Within hybrid DFT (HSE06), titanium-site potassium in B11 TiAg (P4/nmm, tetragonal) (1 of 16 replaced) (remark: doubtful: it includes the strain energy of another functional's geometry) is found to have a substitution energy E_sub of 5.08 eV.

A neutral Al vacancy in GaAlS3 (R32) (70-atom cell) was studied in DFT (r2SCAN), where its average outward displacement of the defect's nearest neighbors equals 0.047 Å and its largest host-atom relaxation distance equals 0.115 Å.

S_O in a sheet of Ge2O3 (1 in every 18 substituted) was studied in DFT (r2SCAN), where its substitution energy E_sub equals 3.02 eV.

Ag_Mg in Mg4As3 (#220) (1 in every 16 substituted) was studied in PBEsol+SOC, where its substitution energy E_sub equals 0.72 eV.

ordered Al2Se2.5S0.5 (#8) was studied in HSE06+D3(BJ), where its E_form equals -1.02 eV per atom.

Within HISS, M-fergusonite LuNbO4 is found to have a calculated widest band gap in the vicinity of the Fermi level of 6.069 eV and a calculated HOMO-LUMO energy gap ΔE_HL of 6.069 eV.

The (311) surface of MoCr (#227) (thickness t = 5.4 Å) was studied in DFT (PBEsol), where its calculated band gap equals 0.00 eV.

Ga_Zn (site 3 of 3) in SrZn11 (#141) (1 in every 22 substituted) was studied in vdW-DF2 (remark: doubtful: it includes the strain energy of another functional's geometry), where its substitution energy E_sub equals 0.34 eV.

Fe6GaAl (P4/mmm) was studied in DFT (r2SCAN), where its a-axis length equals 3.631 Å and its lattice parameter c equals 7.326 Å.

Co_Si in Si (#206) (1 in every 64 substituted) was studied in DFT (r2SCAN), where its a-axis length equals 6.620 Å, its average distance from the impurity site to the 4 nearest atoms equals 2.248 Å and its volume change per atom equals -1.213 %.

Within DFT (r2SCAN), F_O (next to 1 Hf and 2 Ti) in HfTi2GeO8 (#71) (1 in every 32 substituted) (remark: doubtful: the moment doesn't fit the electron count, so bands are partly filled on this k-mesh) is found to have a total spin magnetic moment of the cell of 0.825 μ_B and a highest spin magnetic moment among all atomic sites of 0.227 μ_B.

Neutral O_i in Hf3CrAl2C2 (#156) (32-atom supercell) was studied in HISS, where its total spin magnetic moment of the cell equals 9.248 μ_B and its highest spin magnetic moment among all atomic sites equals 2.655 μ_B.

Neutral Ag_Mg in Mg3Y3IrAgCu (#143) (27-atom supercell) was studied in r²SCAN+SOC, where its average DOS within approximately ±0.4 eV of the Fermi level equals 0.691 states/eV per atom.

Within r²SCAN+SOC, a neutral In vacancy in Nb2In (I4/mmm) (27-atom cell, Nb-rich) is found to have a formation energy of 3.21 eV.

Within DFT (PBEsol), the (100) surface of V3Si2 (#127) (thickness t = 12.6 Å) is found to have a surface energy γ of 2.83 J/m^2.

Ag_Cd (site 1 of 2) in Mg2CdZnO4 (#6) (1 in every 4 substituted) was studied in PBEsol+D3(BJ), where its total spin magnetic moment of the cell equals 0.998 μ_B and its highest spin magnetic moment among all atomic sites equals 0.319 μ_B.

Within PET-OMat-S (machine-learned potential), Zn_Al in ZrIn2Al (#139) (1 in every 9 substituted) is found to have a substitution energy E_sub of 0.29 eV.

Within DFT (PBEsol), Nb3Ru (P4/mmm) is found to have an average DOS within approximately ±0.4 eV of the Fermi level of 0.623 states/eV per atom.

Within DFT (r2SCAN), Co_Pt in La2ScPt2 (#127) (1 in every 12 substituted) is found to have an a-axis length of 7.681 Å, a lattice parameter c of 4.186 Å, an average distance from the impurity site to the 9 nearest atoms of 3.004 Å and a volume change per atom of -0.909 %.

BaBi2As (#12) was studied in GAM, where its average DOS within approximately ±0.4 eV of the Fermi level equals 0.318 states/eV per atom.

Within hybrid DFT (HSE06), Ge_Al in InGa4AlSb6 (#6) (1 in every 4 substituted) is found to have a calculated widest band gap in the vicinity of the Fermi level of 0.480 eV and a calculated HOMO-LUMO energy gap ΔE_HL of 0.000 eV.

HfAu2Al (#194) was studied in DFT (PBEsol), where its softest optical mode frequency at q = 0 (negative if unstable) equals 60.75 cm^-1.

Within r²SCAN+SOC, the (100) surface of Nb6VPt (I4/mmm) (9.1 Å film) (remark: doubtful: it includes the strain energy of another functional's geometry) is found to have a surface energy γ of 2.29 J/m^2.

The (100) surface of BaAu2GaGe (#129) (thickness t = 4.6 Å) was studied in DFT (LDA) (remark: doubtful: it includes the strain energy of another functional's geometry), where its surface energy γ equals 0.94 J/m^2.

Within HISS, Ca4AgCuN2 (#38) is found to have a calculated band gap of 0.00 eV.

Within DFT (PBEsol), Br substituting for Cl in PbFCl-type CaHCl (P4/nmm) (1 in 16) is found to have a substitution energy E_sub of 0.51 eV.

Within DFT (r2SCAN), the (110) surface of ScAg2Zn (P4mm) (11.7 Å film) is found to have a workfunction of 3.99 eV.

Within hybrid DFT (HSE06), an atomically thin sheet of ZrTi2Te6 (#162) (2-layer slab) is found to have a calculated band gap of 0.00 eV.

The (11-20) surface of CsAcSSe (#160) (thickness t = 8.9 Å) was studied in DFT (r2SCAN), where its VBM depth below vacuum equals 4.26 eV.

Cd_Mg in CaMgAg5 (#119) (1 in every 4 substituted) was studied in r²SCAN-L, where its average DOS within approximately ±0.4 eV of the Fermi level equals 0.359 states/eV per atom.

Within DFT (r2SCAN), RhPt2Cu8 (#12) is found to have an a-axis length of 13.17 Å, a lattice parameter b of 3.747 Å and a lattice parameter c of 5.761 Å.

Within vdW-DF2, Rb substituting for K (site 2 of 2) in K2CaHfSe4 (P2/m) (1 in 8) (remark: doubtful: it includes the strain energy of another functional's geometry) is found to have a substitution energy E_sub of 0.26 eV.